We ran Stillinger-Weber (force field) on Zn4SSe2Te (R3m) and found that its Voigt–Reuss–Hill shear modulus is 36.11 GPa, its E_Hill is 95.32 GPa, its stiffness matrix element C11 is 153.4 GPa, its stiffness matrix element C12 is 71.66 GPa, its stiffness matrix element C13 is 55.56 GPa and its stiffness matrix element C33 is 128.1 GPa.

We ran MACE-MPA-0 (machine-learned potential) on Cu₃MoTi₄ (P4/mmm) and found that its Voigt–Reuss–Hill shear modulus is 44.90 GPa, its E_Hill is 120.5 GPa, its stiffness matrix element C11 is 181.4 GPa, its stiffness matrix element C12 is 119.3 GPa, its stiffness matrix element C13 is 103.0 GPa and its stiffness matrix element C33 is 145.9 GPa.

When Nb₄Ti (C2/m) is calculated with PET-OMat-S (machine-learned potential), the Voigt–Reuss–Hill shear modulus is 21.67 GPa, the E_Hill is 62.09 GPa, the ν_VRH is 0.432, the longitudinal wave velocity of the polycrystalline aggregate is 4.861 km/s, the transverse elastic wave velocity in the polycrystal is 1.677 km/s and the ΘD (elastic) is 216.3 K.

We ran r²SCAN on LuNa₃Cl₆ (R-3) and found that its Voigt–Reuss–Hill shear modulus is 11.21 GPa, its E_Hill is 29.13 GPa, its stiffness matrix element C11 is 34.47 GPa, its stiffness matrix element C12 is 15.09 GPa and its stiffness matrix element C13 is 19.47 GPa.

When CsICl₆ (R-3) is calculated with PET-MAD-S 1.6 (machine-learned potential), the Voigt–Reuss–Hill shear modulus is 5.55 GPa, the E_Hill is 13.94 GPa, the stiffness matrix element C11 is 15.74 GPa, the stiffness matrix element C12 is 5.16 GPa, the stiffness matrix element C13 is 5.19 GPa and the stiffness matrix element C33 is 24.47 GPa.

When Ca2IrNi3P4 (P-4m2) is calculated with PET-OMat-S (machine-learned potential), the Voigt–Reuss–Hill shear modulus is 52.58 GPa, the E_Hill is 138.7 GPa, the stiffness matrix element C11 is 185.7 GPa, the stiffness matrix element C12 is 85.33 GPa, the stiffness matrix element C13 is 99.48 GPa and the stiffness matrix element C33 is 218.0 GPa.

We ran PET-OMAD-S (machine-learned potential) on ordered Rh₅Sn₀.₅Ge₂.₅ (Pm) and found that its Voigt–Reuss–Hill shear modulus is 59.67 GPa, its E_Hill is 161.7 GPa, its ν_VRH is 0.355, its longitudinal wave velocity of the polycrystalline aggregate is 4.889 km/s, its transverse elastic wave velocity in the polycrystal is 2.317 km/s and its ΘD (elastic) is 321.2 K.

We ran EAM (force field) on Al₄Cu₅Ni (P3m1) and found that its Voigt–Reuss–Hill shear modulus is 21.68 GPa, its E_Hill is 59.56 GPa, its stiffness matrix element C11 is 105.0 GPa, its stiffness matrix element C12 is 71.93 GPa, its stiffness matrix element C13 is 54.10 GPa and its stiffness matrix element C33 is 135.6 GPa.

We ran SevenNet-l3i5 (machine-learned potential) on ordered Sn₀.₁₈₇₅Ge₀.₇₅Si₀.₀₆₂₅ (R3m) and found that its Voigt–Reuss–Hill shear modulus is 21.58 GPa, its E_Hill is 57.22 GPa, its stiffness matrix element C11 is 84.67 GPa, its stiffness matrix element C12 is 40.40 GPa, its stiffness matrix element C13 is 38.63 GPa and its stiffness matrix element C33 is 87.53 GPa.

We ran PET-OMAD-S (machine-learned potential) on Cd₂HgTe₃ (Cm) (lattice parameters set to HgZn₂Te₃ values) (remark: doubtful: this method may have relaxed the cell to another structure than the given one) and found that its Voigt–Reuss–Hill shear modulus is 10.69 GPa and its E_Hill is 29.42 GPa.

When Ir₂Ta (Fd-3m) is calculated with MACE-MPA-0 (machine-learned potential), the Voigt–Reuss–Hill shear modulus is 104.3 GPa, the E_Hill is 283.3 GPa, the stiffness matrix element C11 is 445.8 GPa, the stiffness matrix element C12 is 276.3 GPa, the stiffness matrix element C44 is 119.8 GPa and the ν_VRH is 0.358.

When Pt₃Cr (P6₃/mmc) is calculated with MACE-MPA-0 (machine-learned potential), the Voigt–Reuss–Hill shear modulus is 79.73 GPa, the E_Hill is 214.0 GPa, the stiffness matrix element C11 is 392.7 GPa, the stiffness matrix element C12 is 178.1 GPa, the stiffness matrix element C13 is 138.7 GPa and the stiffness matrix element C33 is 347.8 GPa.